DFT results

| compound | symmetry | case | theory | D(E) averaged from about 0.4 eV below to about 0.4 eV above E<sub>F</sub> [states/eV per atom] |
|---|---|---|---|---|
| epsilon-TaN | P-62m, hexagonal | substitutional K on the Ta site (6-fold site), 1 of 18 replaced | DFT (PBEsol) | 0.184 |
| Nb<sub>3</sub>SeS | Cmcm, orthorhombic | - | r2SCAN+D3(BJ) | 0.512 |
| LaRu<sub>2</sub>GeN | Cmcm, orthorhombic | neutral Ge vacancy, 30-atom host supercell | hybrid DFT (HSE06) | 0.431 |
| ordered YSi<sub>1.5</sub>Ge<sub>1.5</sub> | C2/m, monoclinic | - | hybrid DFT (HSE06) | 0.295 |